{"compound": "Bi5SbSe3Te6", "space_group": "Cm", "method": "PET-OMAD-S+D3(BJ) (machine-learned potential)", "incompressibility [GPa]": 44}